Computed values

Ga6P3Sb2As in C2 | revPBE (remark: doubtful: it includes the strain energy of another functional's geometry) | formation energy referenced to the P-4m2 phases of Ga2PSb and Ga2PAs: 4.071 meV per atom